Task: estimate the r²SCAN with spin-orbit coupling result for BiPoF [R-3m].
Answer: E_inv (r2SCAN, negative for inverted bands) -0.22 eV

Task: estimate the r²SCAN with spin-orbit coupling result for Na2PtH4 [I4/mmm].
Answer: E_inv (r2SCAN, negative for inverted bands) 2.27 eV

Task: estimate the r²SCAN with spin-orbit coupling result for AgBiK2 [Cmcm].
Answer: E_inv (r2SCAN, negative for inverted bands) 1.24 eV

Task: estimate the r²SCAN with spin-orbit coupling result for Bi2MgTe4 [R-3m].
Answer: E_inv (r2SCAN, negative for inverted bands) -0.13 eV

Q: What does r²SCAN with spin-orbit coupling give for PbSnS2 [P4/mmm]?
A: The E_inv (r2SCAN, negative for inverted bands) is -0.74 eV.

Q: What does r²SCAN with spin-orbit coupling give for BiCdSbSr [I4/mmm]?
A: The E_inv (r2SCAN, negative for inverted bands) is -0.06 eV.

Task: estimate the r²SCAN with spin-orbit coupling result for Sb2TeCl [R-3m].
Answer: E_inv (r2SCAN, negative for inverted bands) -0.08 eV

Task: estimate the r²SCAN with spin-orbit coupling result for Bi2PoTe2 [R-3m].
Answer: E_inv (r2SCAN, negative for inverted bands) -0.50 eV

Q: What does r²SCAN with spin-orbit coupling give for O3PoRa [P21/c]?
A: The E_inv (r2SCAN, negative for inverted bands) is 0.28 eV.

Q: What does r²SCAN with spin-orbit coupling give for 1T-PtSe2 [P-3m1]?
A: The E_inv (r2SCAN, negative for inverted bands) is 1.37 eV.

Task: estimate the r²SCAN with spin-orbit coupling result for ReAlSi [Ibam].
Answer: E_inv (r2SCAN, negative for inverted bands) 0.64 eV

Q: What does r²SCAN with spin-orbit coupling give for AgCaP [P63/mmc]?
A: The E_inv (r2SCAN, negative for inverted bands) is 0.61 eV.

Task: estimate the r²SCAN with spin-orbit coupling result for AuClTe2 [Cmcm].
Answer: E_inv (r2SCAN, negative for inverted bands) -0.21 eV

Task: estimate the r²SCAN with spin-orbit coupling result for PbSn2 [I41/amd].
Answer: E_inv (r2SCAN, negative for inverted bands) -2.27 eV